DFT results

CH₃C(O)CHC(CH₂)O(ads) → CH₃CCHC(CH₂)O(ads) + O(ads) on NiSi(111) with mixed Ni/Si termination was studied in optB88-vdW//rev-vdW-DF2 (remark: not checked against measurements), where its reaction energy at infinite separation of the adsorbed species equals -0.70 eV.
Within PBE0-D3(BJ)//ωB97X-D3(BJ), the removal of one bromine atom from an isolated CH₂ClBr molecule to leave CH₂Cl (remark: not checked against measurements) is found to have a BDE(0 K) of 2.67 eV.
the gas-phase dissociation Zr(NMe2) → Zr + NMe2 was studied in PBE0-D3(BJ)//ωB97X-D3(BJ) (remark: not checked against measurements; a ground state's spin is unsure; an atom's spin-orbit lowering may be too small), where its BDE(0 K) equals 3.51 eV.
N_O in amorphous In-Zn oxide (In:Zn = 5:1) (at an O site originally bonded to Zn at 2.04 Å, In at 2.27 Å, In at 2.32 Å, In at 2.43 Å, In at 2.53 Å, Fermi level at the conduction band minimum, against ½N2 and ½O2) was studied in DD-PBE0 (remark: a learned potential made the glass; not checked against measurements, and a related check on crystals missed; a single hole may be bound too weakly; one site in one model), where its defect formation energy E^f[X^q] for q = 0 equals 4.55 eV.
Within r2SCAN, a freestanding 1.23 nm thick membrane with (111) surface orientation, made of cubic CoSi₂ (Fm-3m) (12 atomic layers thick, terminated on each side by Si 0.77 Å above the next Co plane before relaxation, ordered top-side H adsorption at 8.2×10¹⁴ atoms/cm²) is found to have a Fermi-level DOS normalized per conductor atom of 0.407 states/(eV atom).
CsCl-type RuAl(110) with 8.0 H atoms per nm², deposited at random and annealed (mean of 2 samples, 101 Å² surface cell) was studied in r2SCAN, where its mean length of the Ru–H bonds joining the added atoms to the substrate equals 1.81 Å.
The 12 O atoms (those within 4 Å of the defect) at an O vacancy (charge 0; the missing O was bonded to 2 In and 1 Ga; nearest metals Ga at 1.6 Å, In at 2.0 Å, In at 2.6 Å, In at 2.9 Å and In at 3.7 Å) in a-In-Ga-O (cation ratio In:Ga = 3:1) was studied in r2SCAN (remark: not checked against measurements; a learned potential made the glass), where its mean initial-state chemical shift in O 1s binding energy with respect to the same sites in the defect-free host equals -0.05 eV.
Within LAK on r2SCAN geometries, an O atom (bonded to 1 Ga and 2 Zn at 1.82 to 1.96 Å) in a-Ga-Zn-O (cation ratio Ga:Zn = 2:1) (quenched structure 1, no defects) (remark: such values missed their lab check; a learned potential made the glass) is found to have a ¹⁷O C_Q of -4.20 MHz.
Within r2SCAN-D4//ωB97X-D3(BJ), the process NbCl₄(NCO)(g) + e⁻ → NbCl₃(NCO)(g) + Cl⁺(g) + 2e⁻ (remark: not checked against measurements) is found to have a thermodynamic threshold energy at 0 K of 16.27 eV.
The reaction Ru(tmm)(CO)3 → Ru(tmm)(CO)2* + CO* (Ru(tmm)(CO)3 = tricarbonyl(trimethylenemethane)ruthenium) at a full inhibitor layer of C6H6 (bound by C6H6 → C6H6*; 2.5 per nm²) on bare Ru(0001) surface (A = 1.57 nm² per cell) was studied in r2SCAN+rVV10 (remark: includes a rearrangement of the surface; the inhibitors move aside, over an unknown barrier), where its QTAIM charge of the reacting C atom at the transition state equals 0.56 e.
the product complex of the gas-phase reaction Si(CH3)2(N(CH3)2)2 + B(OH)(OSiH3)2 → Si(CH3)2(N(CH3)2)(OB(OSiH3)2) + HN(CH3)2 (singlet; second reactant: a molecular model of boron's hydroxyl; surface modeled: silica) was studied in ωB97X-D3(BJ), where its entropy with respect to the infinitely separated reactants (298 K, 1 bar) equals -212.7 J/(mol K), its length of the extra nitrogen-boron bond connecting the two reaction partners equals 1.67 Å, its N-B Mayer bond order (extra bond between the reactants) equals 0.76 and its sum of Hirshfeld charges on the atoms of the first reactant equals 0.45 e.
the dissociation of adsorbed cyclo[C(CH₂CH₃)(SiCl₃)CHCHCHCH] into adsorbed EtCp and SiCl₃ on the Ni-terminated δ-Ni₂Si(100) surface (lattice parameters b < a < c) was studied in r2SCAN+rVV10//rev-vdW-DF2 (remark: the same calculation in rev-vdW-DF2 missed its lab check; only an estimate, as no saddle converged), where its intrinsic activation energy of the surface step, from the adsorbed reactant equals 1.74 eV and its transition-state level on the energy profile, with the gas-phase reactant as zero equals -0.56 eV.
the loss of iodine from Al(N(CH₃)₂)3I* to form Al(N(CH₃)₂)3* and I* on aluminum-terminated Al₃Ta(110) was studied in harmonic transition-state theory on RPBE//rev-vdW-DF2, where its log10 of the forward rate constant in s⁻¹ at 200 °C equals 9.6, its log10 of the forward rate constant in s⁻¹ at 300 °C equals 10.3, its log10 of the forward rate constant in s⁻¹ at 400 °C equals 10.8 and its log10 of the backward rate constant in site⁻¹ s⁻¹ at 300 °C and unit coverages equals 1.8.
The reaction O-H* + MoO2Cl2 → O-MoO2Cl* + HCl at a full inhibitor layer of bis(dimethylamino)dimethylsilane (bound by SiMe2(NMe2)2 + H* → SiC4H12N* + C2H7N; 2.3 per nm²) on hydroxylated (-111) surface of monoclinic ZrO₂, with 4.5 bridging OH groups per nm² (1.33 nm² slab cell, gas phase at 10 Pa) was studied in transition-state theory on HSE06-D3(BJ)//r2SCAN+rVV10 (remark: not checked against measurements; an unconfirmed saddle; other bonds change too; the reference layer relaxed to a lower form; with estimated vibrations), where its log10 of the net turnover frequency in s⁻¹ at 250 °C, neglecting competing reactions equals -14.5, its log10 of the net turnover frequency in s⁻¹ at 400 °C, neglecting competing reactions equals -11.6 and its log10 of the net turnover frequency in s⁻¹ at 550 °C, neglecting competing reactions equals -9.7.
The reaction N-H* + Ge2H6 → N-GeH3* + GeH4 on amorphous Si₃N₄ film surface with NH₂ and NH site densities of 4.3 and 4.3 nm⁻², respectively (1.16 nm² slab cell, gas phase at 10 Pa) was studied in transition-state theory on ωB97M-V//r2SCAN+rVV10 (remark: r2SCAN+rVV10 missed its lab check on sticking probabilities; its edge-sharing tetrahedra may be unusually reactive; one patch of a glass that a learned potential made; the slab has a lower form), where its activation energy of the reaction from the adsorbed state, from the local Arrhenius slope at 250 °C equals 1.54 eV, its log10 of the rate constant from the adsorbed state in s⁻¹ at 250 °C equals -2.6, its lg(k_rev/s⁻¹), T = 250 °C equals -1.8 and its log10 of the reaction probability per surface collision at 250 °C equals -14.2.
An ordered monolayer of the amine C4H11N (R-NH2 → RNH2*, R = butyl) on TiO₂(101) (anatase, clean surface) (coverage 5.17 molecules nm⁻², 2 per surface cell) was studied in r2SCAN+rVV10 on rev-vdW-DF2 geometries (remark: this kind of calculation missed its lab check; such changes were mostly too negative), where its work function shift relative to the uncoated surface, from the vacuum potential step in the absence of band bending equals -2.94 eV.
The reaction [C2H5O]* + Ru(tmm)(CO)3 → [C2H5O]Ru(tmm)(CO)2* + CO (Ru(tmm)(CO)3 = tricarbonyl(trimethylenemethane)ruthenium) at a full inhibitor layer of ethanol (bound by EtOH → C2H5O* + ½ H2; 6.7 per nm²) on bare TiN(100) (1.78 nm² cell) was studied in rev-vdW-DF2//r2SCAN+rVV10 (remark: not checked against measurements; from a constrained structure, not a true saddle; its electronic state is in doubt), where its barrier height measured from the adsorbed state equals 5.63 eV.
A Zn atom (bonded to 4 O; 3.00 Å from the defect) at an O vacancy holding two H (charge +2; as one H on metal and a hydroxyl; the missing O was bonded to 2 In and 2 Zn; nearest metals Zn at 1.9 Å, Zn at 2.0 Å, In at 2.3 Å, In at 2.7 Å and Ga at 3.5 Å) in amorphous InGaZnO4 of low density (5.24 g/cm³) was studied in r2SCAN (remark: not checked against measurements; a learned potential made the glass; without the cell's charged background, about 0.2 eV higher per unit of positive charge; with the core hole its sign may differ), where its initial-state zinc 1s core-electron binding energy minus its mean value in the film without defects equals 0.31 eV and its ΔE_B(Zn 1s, initial state) with respect to the same site in the defect-free cell equals -0.04 eV.
Within LAK on r2SCAN geometries, a Ga atom (bonded to 4 O; to 5 O without the defect; 2.31 Å from the defect) at an O vacancy holding one H (charge +1; as H on metal; the missing O was bonded to 4 Ga; nearest metals Ga at 1.8 Å, Ga at 2.1 Å, Ga at 2.2 Å, Ga at 2.3 Å and Ga at 3.4 Å) in amorphous Ga2O3 (remark: such values missed their lab check; a learned potential made the glass) is found to have a ⁷¹Ga NMR quadrupolar coupling parameter C_Q of 19.9 MHz.
the gas-phase dissociative electron attachment e⁻ + SiF(NCO) → Si(NCO)⁻ + F was studied in r2SCAN-D4//ωB97X-D3(BJ) (remark: not checked against measurements), where its thermodynamic threshold energy at 0 K equals 4.83 eV.
a single H adatom on W(110) was studied in transition-state theory on r2SCAN+rVV10 (remark: this method missed its lab check on barriers), where its k_hop per path along the easiest direction (T = 25 °C) equals 2.6e+11 s⁻¹ and its k_hop per path along the easiest direction (T = 100 °C) equals 5.8e+11 s⁻¹.
Within PBE0-D3(BJ)//ωB97X-D3(BJ), the removal of one fluorine atom from an isolated SiFClI₂ molecule to leave SiClI₂ (remark: not checked against measurements) is found to have a BDE(0 K) of 6.02 eV.
Cu substituting for Co at the coincidence interface of Si-terminated CoSi2(111) with Ti(0001) (0.86 nm² of interface per solute atom, supercell with 7:12 surface cells, rotation angle 10.9°, in-plane strains in Ti of -2.2% and -2.2%) was studied in RPBE (remark: the same calculation in r2SCAN missed its lab check; an idealized interface, with no sites tried inside the Ti; the partner has distorted; the fracture surfaces are metastable; the interface was relaxed in a higher electronic state; the conductor would break within itself first), where its ΔW_sep per solute atom (Rice-Wang), solute on the Ti fracture surface, negative for embrittlement equals 0.50 eV.
Within transition-state theory on PBE0-D3(BJ) on r2SCAN+rVV10 geometries, one CH4 molecule in SiOCN glass (H atomic fraction 11%, model stoichiometry Si₄₀O₄₀N₁₈C₁₀H₁₄) (remark: not checked against measurements; the glass is a bond-switching model; may hold only below about 10^5 Pa; uncertain by an order of magnitude or more; a real film may be far more permeable) is found to have a log10 permeability in mol/(m s Pa) at 25 °C (dilute-gas limit, median of 5 cells) of -36.2.
Within r2SCAN-D4//ωB97X-D3(BJ), gaseous IrF5 (name: iridium pentafluoride) is found to have an E_elec(S = 2) − E_elec(S = 1) of 0.04 eV.
Within HSE06 at r2SCAN's lattice, Hf-site Mg (Mg_Hf) in monoclinic HfO₂ (charge -2, C1 symmetry, atom: the defect's Mg, with 7 O as neighbours) is found to have a highest local vibrational mode (LVM) frequency with only this atom allowed to move of 317 cm-1.
Within HISS, a-Ga-Zn-O (Ga:Zn = 1:2) containing an O_i defect (at a site where it rests at charge 0 as a peroxide ion, with O bonded to Zn at 1.97 Å, Ga at 2.21 Å, Zn at 2.24 Å, and O bonded to Zn at 1.93 Å, Zn at 2.00 Å) (remark: a learned potential made the glass; not checked against measurements, and a related check on crystals missed; a single hole may be bound too weakly; one site in one model) is found to have an E_CBM - E(1-/0) of 1.19 eV and an E(1-/0) - E_VBM of 2.50 eV.
Within DD-r2SCAN, the vacancy-H pair (V_Si–Hᵢ) in Si (net magnetization 0 μB (q = +1), 1 μB (q = 0)) is found to have an E(0/1+) - E_VBM of 0.17 eV and an E_CBM - E(0/1+) of 0.98 eV.
P-site F (F_P) in B3 AlP (charge state 0, off-center F resembling a vacancy-interstitial pair, defect density 1e20 cm⁻³, RTA at 300 K) was studied in HSE06 (partly with r2SCAN force constants) + T-matrix and Boltzmann transport (remark: the same calculation in r2SCAN missed its lab check), where its phonon frequency at 50% thermal conductivity accumulation equals 2.0 THz and its MFP at the 50% point of the phonon thermal conductivity accumulation function equals 320 nm.
the gas-phase dissociation SnH(OMe) → SnH + OCH3 was studied in ωB97M-V//ωB97X-D3(BJ) (remark: not checked against measurements), where its BDE(0 K) equals 3.21 eV.
Within transition-state theory with Eckart tunneling on PBE0-D3(BJ)//ωB97X-D3(BJ), gas-phase CH₃OH activation by CuCl through oxidative addition to yield CuH(CH₃O)Cl (remark: the same calculation in ωB97M-V missed its lab check on rates; needs a change of spin, so may be far slower; may be far slower at low pressure; the pair may be trapped as a complex; a path in another spin may be far faster) is found to have a log10(k_∞/cm³ molecule⁻¹ s⁻¹) at 100 °C on the triplet surface of -46.5, a log10(k_∞/cm³ molecule⁻¹ s⁻¹) at 200 °C on the triplet surface of -39.3, a log10(k_∞/cm³ molecule⁻¹ s⁻¹) at 300 °C on the triplet surface of -34.6 and a log10(k_∞/cm³ molecule⁻¹ s⁻¹) at 400 °C on the triplet surface of -31.2.
The reaction La(acac)* + Hacac(g) → La(acac)2* + H* (on O) at a top La atom (originally bonded to 6 O) on clean (0001)-oriented surface of La₂O₃ in the hexagonal phase (surface area of 1.20 nm² per cell) was studied in ωB97M-V//r2SCAN+rVV10 (remark: not checked against measurements; crowded by its periodic images), where its reaction energy ΔE for taking up the ligand equals -2.33 eV.